Simulation summary

Compound  Symmetry  Theory  Formation energy from the elements [eV/atom]
SrCa$_5$Ge$_2$O$_2$  I4/mmm, no. 139  PBEsol  -1.59
Zn$_8$SSe$_7$  P3m1, no. 156  r2SCAN  -0.86
NbOI$_3$  C2/m, no. 12  rVV10  -1.45
Al$_2$AsSb  P$\bar{4}$m2, no. 115  rSCAN  -0.42